DFT results

We ran MACE-MPA-0 (machine-learned potential) on HgZnSeTe (P2) (+1.5% biaxial strain in the (001) plane) and found that its E_strained − E_unstrained is 1.745 meV per atom and its mean in-plane stress (negative in compression) is 0.666 GPa.
We ran SevenNet-l3i5 (machine-learned potential) on an atomically thin sheet of HfNbS₄ (uniaxial Δa/a0 = +2.4%, with a the shortest lattice vector) and found that its E_strained − E_unstrained is 4.052 meV per atom and its uniaxial membrane stress (negative in compression) is 1.500 N/m.
We ran DFT-PBE on HfZrO4 (Pban) (+2% biaxial strain in the (100) plane) and found that its E_strained − E_unstrained is 9.504 meV per atom and its mean in-plane stress (negative in compression) is 6.566 GPa.
We ran PET-OMAD-S (machine-learned potential) on an atomically thin sheet of MoSSe (biaxial in-plane strain ε = +2%) and found that its E_strained − E_unstrained is 10.77 meV per atom and its avg. in-plane σ2D (tension > 0) is 2.831 N/m.
We ran DFT-PBE on wurtzite AlN (P6₃mc) ((0001) in-plane biaxial strain of -0.5%) and found that its E_strained − E_unstrained is 0.793 meV per atom and its mean in-plane stress (negative in compression) is -2.294 GPa.
When AgCuSe (Cmcm) (shear strain of +5.4% between the [001] and [100] directions) is calculated with PBEsol+U, the E_strained − E_unstrained is 2.150 meV per atom and the shear stress τ is 0.674 GPa.
When ordered Ge₀.₅Si₀.₅O₂ (Cmmm) (+2% biaxial strain in (001), no Poisson relaxation) is calculated with PET-OMat-S+D3(BJ) (machine-learned potential), the E_strained − E_unstrained is 10.17 meV per atom and the mean in-plane stress (negative in compression) is 8.716 GPa.
We ran revPBE+D3(BJ) on ordered Mg₀.₅Zn₀.₅O (P4/mmm) ((100) in-plane biaxial strain of -0.75%) and found that its E_strained − E_unstrained is 1.209 meV per atom and its mean in-plane stress (negative in compression) is -2.676 GPa.
When enargite Cu₃AsS₄ ((001) in-plane biaxial strain of -0.5%) is calculated with PET-OMat-S (machine-learned potential), the E_strained − E_unstrained is 0.440 meV per atom and the mean in-plane stress (negative in compression) is -0.752 GPa.
When FeCoPdNi (Pmmm) (shear strain of +2.4% between the [001] and [100] directions) is calculated with PET-OMat-S (machine-learned potential), the E_strained − E_unstrained is 2.493 meV per atom and the shear stress τ is 2.707 GPa.
When Fe2P-type BaCl₂ (-1% uniaxial strain parallel to [0001]) is calculated with DFT-PBEsol, the E_strained − E_unstrained is 0.403 meV per atom and the σ_uniaxial (tensile > 0) is -0.394 GPa.
When Sc₃TiN₄ (Pm3̄m) (+1% uniaxial strain parallel to [111]) is calculated with SevenNet-0 (machine-learned potential), the E_strained − E_unstrained is 0.831 meV per atom and the σ_uniaxial (tensile > 0) is 2.452 GPa.
When YSc2In3N6 (C2/m) (+1.6% uniaxial strain along [010]) is calculated with DFT-PBEsol, the E_strained − E_unstrained is 2.308 meV per atom and the σ_uniaxial (tensile > 0) is 3.786 GPa.
When Cu₂PbO₂ (C2/c) ((010) in-plane biaxial strain of -2.25%) is calculated with DFT-r2SCAN, the E_strained − E_unstrained is 4.643 meV per atom and the mean in-plane stress (negative in compression) is -2.130 GPa.
When B4 MgO (+1.6% uniaxial strain parallel to [112̄0]) is calculated with DFT (LDA), the E_strained − E_unstrained is 1.073 meV per atom and the σ_uniaxial (tensile > 0) is 1.666 GPa.
We ran DFT (LDA) on AgAu₂Sn (Pmm2) (uniaxial ε_[010] = +3.6%, ε⊥ = 0) (remark: doubtful: the k-mesh, or the interpolation on it, may be too coarse) and found that its E_strained − E_unstrained is 11.88 meV per atom and its σ_uniaxial (tensile > 0) is 5.295 GPa.